Simulation summary

Within r²SCAN, Ga2Al2SnO8 in C2/m is found to have a m_e* of 0.34 m_e. Pt2Ge in P6_3/mmc was studied in PBEsol, where its lattice parameter along the a axis equals 4.195 angstrom, its c equals 6.002 angstrom, its crystal density equals 16.80 g cm⁻³, its average nearest-neighbor distance equals 2.564 angstrom, its minimum first-shell coordination distance d_min of Ge equals 2.422 angstrom and its longest center-to-vertex distance in the Ge coordination polyhedron equals 2.422 angstrom. L12 Pd3Au (ε_biax = +1% in the (110) plane) was studied in EAM (force field) (remark: without LO-TO splitting), where its ω_max(Γ) equals 189 cm-1. Within PW91, TmYAg2 in Fm-3m (-1.5% biaxial strain in the (111) plane) is found to have an average DOS within approximately ±0.2 eV of the Fermi level of 3.494 states/eV per atom, an average Fermi velocity of 1.067 10⁵ m/s, a spin polarization near the Fermi level of -81.56 % and a maximum spin magnetic moment on a single atom of 1.280 μB. Within LDA, RbSnBr3 in Pm-3m (at 2 GPa) is found to have a lattice parameter along the a axis of 5.515 angstrom, a crystal density of 4.395 g cm⁻³, an average nearest-neighbor distance of 2.986 angstrom and an average distance from the Sn site to its 6 nearest neighbors of 2.757 angstrom. Ta2VN3 in P-6 (at the lattice parameters of Ta2NbN3) was studied in PBE, where its average nearest-neighbor distance equals 2.093 angstrom and its average distance from the V site to its 6 nearest neighbors equals 2.166 angstrom. Within PBEsol, a sheet of InBr is found to have an average nearest-neighbor distance of 2.967 angstrom, a vertical distance between the top and bottom atoms of 3.465 angstrom, a lattice parameter along the a axis of 4.495 angstrom and an average distance from the Br site to its 5 nearest neighbors of 3.167 angstrom. Within MACE-MPA-0 (machine-learned potential), Ti12In2TlSn in P-6m2 is found to have a Hill-averaged shear modulus G_H of 16.57 GPa, an E_VRH of 47.35 GPa, an elastic stiffness constant C11 of 136.4 GPa, an elastic stiffness constant C12 of 130.6 GPa, an elastic stiffness constant C13 of 67.08 GPa and an elastic stiffness constant C33 of 194.8 GPa.